Computed values

When monoclinic Ac2ZnFeO6 in C2/m, #12 is calculated with r2SCAN+U, the average Bader volume of Zn is 7.8 Å^3, the average Bader volume of Fe is 6.7 Å^3, the average Bader volume of Ac is 19.9 Å^3 and the average Bader volume of O is 11.8 Å^3.
When tetragonal Ca2Ni3CuAs4 in P-4m2, #115 is calculated with r2SCAN, the average Bader volume of Ca is 13.1 Å^3, the average Bader volume of Ni is 13.9 Å^3, the average Bader volume of Cu is 13.8 Å^3 and the average Bader volume of As is 20.8 Å^3.
We ran r2SCAN on triclinic HoWO4Br in P-1, #2 and found that its average Bader volume of Ho is 13.6 Å^3, its average Bader volume of W is 11.1 Å^3, its average Bader volume of O is 15.9 Å^3 and its average Bader volume of Br is 35.2 Å^3.
We ran r2SCAN on tetragonal Sr2Ag4ZnSn3 in P-4m2, #115 and found that its average Bader volume of Sr is 20.7 Å^3, its average Bader volume of Ag is 24.7 Å^3, its average Bader volume of Zn is 19.8 Å^3 and its average Bader volume of Sn is 28.4 Å^3.